revPBE gives magnesium (Cmcm) a density of states N(E) averaged over approximately E$_{F}$ ± 0.4 eV of 0.401 states/eV per atom, an isotropically averaged Drude plasma energy of 7.648 eV and a bulk resistivity × MFP, directional mean of 9.863 10⁻¹⁶ Ω m².

DFT (PBE) gives a neutral Au-on-Cu antisite in Au6Cu (R-3m) (28-atom cell, Cu-rich) an energy of formation of 0.04 eV.

DFT (PBE) gives Ga on the Si site (6-fold site) in ordered Sn$_{0.25}$Si$_{0.75}$O$_{2}$ (Immm) (substituted fraction x = 1/12) an energy of substitution of 3.60 eV.

DFT (r2SCAN) gives the titanium monosilicide(10-10) surface (P6$_{3}$/mmc) (8.9 Å thick layer) (remark: doubtful: it includes the strain energy of another functional's geometry) a surface formation energy of 1.47 J/m2.

DFT (LDA) gives a (100) film of CaPd2As2 (about 9 Å thick (on the ordered crystal's own axes), with Si for the outermost As) a WF of 4.33 eV.

HSE06@PBE predicts that the ordered K$_{0.5}$Na$_{0.5}$F(11-20) surface (R-3m) (7.0 Å thick layer) has a calculated VBM–CBM gap of 6.83 eV.

DFT (PBEsol) predicts that Ca4AsSbO (I4mm) has a direction-averaged hole mass m$_{h}$ (harmonic mean) of 0.293 m_0, a G$_{VRH}$ of 37.35 GPa, a polycrystalline Young's modulus (Hill) of 90.96 GPa, a C11 of 116.6 GPa and a C12 of 28.52 GPa.

DFT (PBE) predicts that the ordered Ga$_{0.75}$Al$_{0.25}$N(11-20) surface (P3m1) (6.4 Å thick layer) has a VBM depth below vacuum of 5.86 eV.

revTPSS predicts that ordered Mg$_{0.25}$Cd$_{0.75}$O (Pm-3m) (remark: doubtful: it includes the strain energy of another functional's geometry) has an enthalpy of formation of -1.39 eV atom⁻¹.

DFT (PBE) gives Li4Mg8GaAg3 (Pm-3m) a calculated VBM–CBM gap of 0.00 eV.

SevenNet-l3i5+D3(BJ) (machine-learned potential) predicts that a two-dimensional crystal of InBiPCl (R3m) (2-layer) has a cleavage energy of 0.59 J/m2.

DFT (r2SCAN) gives ordered Sn$_{0.75}$Si$_{0.25}$C (P-43m) an enthalpy of formation of 0.50 eV atom⁻¹.

DFT (PBEsol) gives the (10-11) face of tantalum niobium carbide Ta$_{2}$NbC$_{3}$ (P-62m) (7.5 Å thick layer) a surface formation energy of 2.44 J/m2.

SCAN predicts that Si substituting for N (site 4 of 5) in YSc3InN5 (R3m) (1 in 15) (remark: doubtful: it includes the strain energy of another functional's geometry) has an energy of substitution of 6.64 eV.

SevenNet-0 (machine-learned potential) predicts that Li$_{4}$Ag$_{4}$S$_{3}$O (Imm2) (remark: doubtful: the cell and its end members may not have kept one structure) has a formation energy referenced to the I4/mmm phases of LiAgO and LiAgS of 47.00 meV/atom.

DFT (PBE) gives the (1 1 0) face of KHg$_{2}$ intermetallic (Imma) (4.5 Å thick layer) (remark: doubtful) a density of states N(E) averaged over approximately E$_{F}$ ± 0.2 eV of 0.573 states/eV per atom.

WC gives the RbO$_{3}$Br(11-20) surface (R3m) (12.3 Å thick layer) an E$_{vac}$ − E$_{CBM}$ of 2.45 eV.

DFT (PBE) gives the cesium hexafluoroantimonate(11-20) surface (R-3) (7.6 Å thick layer) a calculated E$_{g}$^dir of 5.674 eV.

WC gives Bi on the Mo site (site 1 of 2) in Ta$_{2}$Mo$_{2}$CN$_{3}$ (P3m1) (25% Bi doping) a density of states N(E) averaged over approximately E$_{F}$ ± 0.4 eV of 0.369 states/eV per atom.

DFT (r2SCAN) predicts that a neutral Y-on-In antisite defect in yttrium scandium indium nitride YScInN$_{3}$ (P3m1) (24-atom cell, μ$_{i}$ = μ$_{i}$(pure element)) has an energy of formation of -3.84 eV.

vdW-DF2 predicts that ordered SnSe$_{1.25}$S$_{0.75}$ (Cm) has a calculated E$_{g}$^dir of 0.870 eV.

AM05 predicts that a (110) thin film of indium phosphide (~8 Å thick) has a density of states N(E) averaged over approximately E$_{F}$ ± 0.2 eV of 0.342 states/eV per atom.

DFT (PBE) predicts that CoNiCu$_{2}$ intermetallic (Pmm2) has an a-axis length of 2.517 Å, a b-axis length of 3.557 Å, a lattice parameter c of 10.19 Å, a D$_{calc}$ of 8.912 g/cm³, a mean distance to the closest neighbouring atom of 2.485 Å and a mean interatomic distance between copper and its 12 nearest neighbouring atoms of 2.538 Å.

r²SCAN+rVV10 predicts that P substituting for O in ceria (CeO2) (Fm-3m) (1 in 16) has a cell spin magnetic moment of 1 Bohr magnetons and a maximum atom-resolved spin moment of 0.287 Bohr magnetons.